crystal	system	method	density of electronic states g(E) within roughly 0.2 eV on either side of the Fermi level [states/eV per atom]
Sc2Ni6Si	(100) film, about 8 Å thick, orientation given in the ordered crystal's axes, with platinum in place of the outermost nickel	HSEsol	0.393